DFT results

Q: What does PBEsol+DMFT give for a neutral Co vacancy in CoNi2 (Immm) (27-atom cell)?
A: The max. long-lived d moment (PM state) is 1.325 μ_B and the largest unscreened (instantaneous) d-shell local moment is 1.773 μ_B.

Task: estimate the DFT-PBEsol result for Ge5Se6 (C2/m, No. 12).
Answer: cell parameter a 6.607 Å, b 11.52 Å, lattice constant c 6.685 Å and β (conventional cell) 109.5 °

Q: What does HSE12 give for the (110) surface of CrNi5 (P4/mmm) (8.6 Å film)?
A: The computed electronic band gap is 0.00 eV.

Q: What does SevenNet-l3i5 (machine-learned potential) give for a Ca3Ir4Sn4(001) slab (I-43m, No. 217) (8.0-Å-thick slab)?
A: The γ_surf is 0.92 J m⁻².